First-principles data

Crystal, Method, Remark, Thermochemical threshold energy at 0 K [eV]
reaction ZnH(OH)(g) + e⁻ → ZnH⁻(g) + OH(g), B2GP-PLYP-D3(BJ)//ωB97X-D3(BJ), not checked against measurements, 3.63
gas-phase dissociative ionization e⁻ + GaMe2(OtBu) → GaMe2⁺ + OtBu + 2 e⁻, ωB97M-V//ωB97X-D3(BJ), not checked against measurements, 9.99
gas-phase ion-pair formation e⁻ + [LiH]2 → LiH⁺ (as loosely held pieces) + LiH⁻ + e⁻, B2GP-PLYP-D3(BJ)//ωB97X-D3(BJ), not checked against measurements, 9.31
the gas-phase dissociative ionization e⁻ + GaMe2(O2CH) → GaMe2 + O2CH⁺ (rearranged) + 2 e⁻, ωB97M-V//ωB97X-D3(BJ), not checked against measurements, 12.56